First-principles data

SevenNet-0 (machine-learned potential) gives θ-Al2Cu in I4/mcm (-2.4% biaxial strain in the (100) plane) an energy difference ΔE with respect to the unstrained lattice of 4.089 meV atom⁻¹ and an average of the two in-plane principal stresses (tension taken as positive) of -2.027 GPa. PBEsol gives Sn5S2Se2Te in R3m, No. 160 ((10-10) in-plane biaxial strain of -0.8%) an energy difference ΔE with respect to the unstrained lattice of 0.940 meV atom⁻¹ and an average of the two in-plane principal stresses (tension taken as positive) of -0.674 GPa. CHGNet 0.3.0 (machine-learned potential) gives L12 TiCo3 (under uniaxial strain of +2.4% in the [111] direction, other dimensions fixed) an energy difference ΔE with respect to the unstrained lattice of 3.917 meV atom⁻¹ and a σ_uniaxial (tensile > 0) of 5.030 GPa. PET-OMAD-S (machine-learned potential) predicts that In2Ga5P7 in R3m, No. 160 (+3% [0001] uniaxial strain) has an energy difference ΔE with respect to the unstrained lattice of 7.675 meV atom⁻¹ and a σ_uniaxial (tensile > 0) of 3.833 GPa. PBEsol predicts that In5GaAlN7 in R3m (-1% uniaxial strain along [0001]) has an energy difference ΔE with respect to the unstrained lattice of 1.343 meV atom⁻¹ and a σ_uniaxial (tensile > 0) of -3.557 GPa. PET-OMAD-S (machine-learned potential) gives V4CuNi3 in Fmm2 (+1.5% biaxial strain in the (001) plane, other dimensions held) an energy difference ΔE with respect to the unstrained lattice of 7.060 meV atom⁻¹ and an average of the two in-plane principal stresses (tension taken as positive) of 6.303 GPa. PET-OMat-S+D3(BJ) (machine-learned potential) gives Sb2SSeTe in C2/m, No. 12 ((100) in-plane biaxial strain of -2%) an energy difference ΔE with respect to the unstrained lattice of 4.781 meV atom⁻¹ and an average of the two in-plane principal stresses (tension taken as positive) of -1.464 GPa. MACE-MPA-0 (machine-learned potential) predicts that Lu2Cu2SrPbS6 in Amm2, No. 38 (under uniaxial strain of +1.5% in the [100] direction, other dimensions fixed) has an energy difference ΔE with respect to the unstrained lattice of 1.462 meV atom⁻¹ and a σ_uniaxial (tensile > 0) of 1.444 GPa. MACE-MPA-0 (machine-learned potential) gives Sr2LaTaO6 in C2/m, No. 12 ((001) in-plane biaxial strain of -1%) an energy difference ΔE with respect to the unstrained lattice of 1.622 meV atom⁻¹ and an average of the two in-plane principal stresses (tension taken as positive) of -1.671 GPa. r2SCAN predicts that Cu3Sn in P63/mmc, No. 194 (+3% shear deformation between [0001] and [11-20]) has an energy difference ΔE with respect to the unstrained lattice of 2.791 meV atom⁻¹ and a stress in shear of 2.020 GPa. r2SCAN gives YScN2 in C2/m, No. 12 (-1.5% [010] uniaxial strain) an energy difference ΔE with respect to the unstrained lattice of 3.276 meV atom⁻¹ and a σ_uniaxial (tensile > 0) of -5.180 GPa. MACE-MPA-0 (machine-learned potential) gives MgHf2Pt4Zn in R-3m, No. 166 (under uniaxial strain of +2.4% in the [0001] direction, other dimensions fixed) an energy difference ΔE with respect to the unstrained lattice of 6.472 meV atom⁻¹ and a σ_uniaxial (tensile > 0) of 4.712 GPa. PET-OMAD-S (machine-learned potential) predicts that CaSc2O4 in Pnma (+4.5% uniaxial strain along [010], other dimensions held) has an energy difference ΔE with respect to the unstrained lattice of 22.29 meV atom⁻¹ and a σ_uniaxial (tensile > 0) of 13.14 GPa. r2SCAN gives Cd2Hg4S3Se3 in Cm (-0.8% biaxial strain in the (100) plane) an energy difference ΔE with respect to the unstrained lattice of 0.497 meV atom⁻¹ and an average of the two in-plane principal stresses (tension taken as positive) of -0.326 GPa. PET-OMat-S (machine-learned potential) predicts that Mg3ZnPb2S4Se2 in P1, No. 1 ((001) in-plane biaxial strain of -0.75%) has an energy difference ΔE with respect to the unstrained lattice of 0.397 meV atom⁻¹ and an average of the two in-plane principal stresses (tension taken as positive) of -0.319 GPa. rev-vdW-DF2 predicts that TiZr3S4Se4 in P3m1 (-0.5% uniaxial strain along [1-100]) has an energy difference ΔE with respect to the unstrained lattice of 0.238 meV atom⁻¹ and a σ_uniaxial (tensile > 0) of -0.575 GPa. PET-OMat-S (machine-learned potential) predicts that RuCuAl in Imma, No. 74 (+0.5% [001] uniaxial strain) has an energy difference ΔE with respect to the unstrained lattice of 0.205 meV atom⁻¹ and a σ_uniaxial (tensile > 0) of 0.981 GPa. PET-OMat-S (machine-learned potential) predicts that Ga7As6Sb in R3m, No. 160 ((0001) in-plane biaxial strain of +1%) has an energy difference ΔE with respect to the unstrained lattice of 2.011 meV atom⁻¹ and an average of the two in-plane principal stresses (tension taken as positive) of 1.267 GPa. PET-OMAD-S (machine-learned potential) gives GeSi13 in Cm, No. 8 (-0.8% [010] uniaxial strain) an energy difference ΔE with respect to the unstrained lattice of 0.590 meV atom⁻¹ and a σ_uniaxial (tensile > 0) of -1.123 GPa. PET-MAD-S 1.6 (machine-learned potential) gives ZrMoSn2S8 in C2/m, No. 12 (+1.2% [100] uniaxial strain) an energy difference ΔE with respect to the unstrained lattice of 0.764 meV atom⁻¹ and a σ_uniaxial (tensile > 0) of 0.879 GPa. r2SCAN gives Ag4Tl4S6TeSe in P1, No. 1 (+3.6% [001] uniaxial strain) an energy difference ΔE with respect to the unstrained lattice of 3.943 meV atom⁻¹ and a σ_uniaxial (tensile > 0) of 1.302 GPa. PBEsol gives Cd2ZnS2Te in P3m1, No. 156 (-1.5% [1-100] uniaxial strain) an energy difference ΔE with respect to the unstrained lattice of 0.854 meV atom⁻¹ and a σ_uniaxial (tensile > 0) of -0.682 GPa. r2SCAN gives Mg2Ge2P3As in Pm (-3% uniaxial strain along [001]) an energy difference ΔE with respect to the unstrained lattice of 5.047 meV atom⁻¹ and a σ_uniaxial (tensile > 0) of -2.256 GPa. PBEsol gives W3CrO12 in Cm, No. 8 (+3% biaxial (001) strain at constant perpendicular cell length) an energy difference ΔE with respect to the unstrained lattice of 19.20 meV atom⁻¹ and an average of the two in-plane principal stresses (tension taken as positive) of 7.184 GPa. LDA predicts that MgTiFe4 in F-43m, No. 216 (-0.5% [111] uniaxial strain) has an energy difference ΔE with respect to the unstrained lattice of 0.257 meV atom⁻¹ and a σ_uniaxial (tensile > 0) of -1.443 GPa. rev-vdW-DF2 predicts that Bi2TeI in R-3m, No. 166 ((0001) in-plane biaxial strain of -2.4%) has an energy difference ΔE with respect to the unstrained lattice of 6.253 meV atom⁻¹ and an average of the two in-plane principal stresses (tension taken as positive) of -1.144 GPa. r2SCAN gives ilmenite-type LiNbO3 in R-3, No. 148 (+1.5% [1-100] uniaxial strain) an energy difference ΔE with respect to the unstrained lattice of 1.109 meV atom⁻¹ and a σ_uniaxial (tensile > 0) of 2.345 GPa. PET-OMAD-S (machine-learned potential) gives Mg3MoN3 in Cmcm (+1.6% biaxial strain in the (001) plane) (remark: doubtful: it relaxed to a cell whose proportions differ from the given one's by over 8%) an energy difference ΔE with respect to the unstrained lattice of 1.891 meV atom⁻¹ and an average of the two in-plane principal stresses (tension taken as positive) of 3.366 GPa. r2SCAN predicts that ordered Ta0.5Nb0.5As in Imm2, No. 44 ((001) in-plane biaxial strain of -1.2%) has an energy difference ΔE with respect to the unstrained lattice of 5.263 meV atom⁻¹ and an average of the two in-plane principal stresses (tension taken as positive) of -3.965 GPa. BEEF-vdW predicts that In6N5As in P31m (-2.4% uniaxial strain along [11-20], other dimensions held) has an energy difference ΔE with respect to the unstrained lattice of 5.447 meV atom⁻¹ and a σ_uniaxial (tensile > 0) of -3.930 GPa. N12 predicts that Pb2Sn2SeS3 in Cmmm, No. 65 (+0.5% [001] uniaxial strain) has an energy difference ΔE with respect to the unstrained lattice of 0.083 meV atom⁻¹ and a σ_uniaxial (tensile > 0) of 0.307 GPa. SevenNet-l3i5 (machine-learned potential) gives ordered Si1.5Ge0.5C in Cm, No. 8 ((001) in-plane biaxial strain of +1.5%) an energy difference ΔE with respect to the unstrained lattice of 2.591 meV atom⁻¹ and an average of the two in-plane principal stresses (tension taken as positive) of 1.652 GPa.